Calculated properties

Compound; Space group; System; Theory; Result; experimental value
orthorhombic yttrium orthoaluminate; -; temperature: 300; Boltzmann equation in PET-MAD, on a structure that the potential relaxed and DFT didn't; "average lattice thermal conductivity at 300 K from the Boltzmann transport equation with a machine-learned potential 10.01 W m⁻¹ K⁻¹; average lattice thermal conductivity without isotope scattering at 300 K from the Boltzmann transport equation with a machine-learned interatomic potential 10.01 W m⁻¹ K⁻¹; average phonon linewidth-to-frequency ratio at 300 K from the Boltzmann transport equation with a machine-learned interatomic potential 1.5 %; ratio of coherences' conductivity κC to total lattice thermal conductivity at 300 K (Boltzmann equation, machine-learned force field) 6 %; 4-phonon scattering normalised by total scattering for heat-transporting modes at 300 K (phonon Boltzmann equation, MLFF) 3 %; κ-weighted median phonon MFP (MLIP, BTE, 300 K) 47.2 nm"; thermal conductivity = 11 W/(m K) (orthorhombic)
Si5H6Cl8; Cm; -; r²SCAN+D4; average volume per atom 23.4 Å3/atom; -